atomic H adsorbed on Ru(0001) precovered with 5.9 CH3 per nm², 1.02 nm² cell / rev-vdW-DF2 / minimum bond length from adsorbed-species hydrogen to surface ruthenium 1.84 angstrom